* W₂TaO₈ [Cmmm]: PW91 enthalpy of formation -2.37 eV atom⁻¹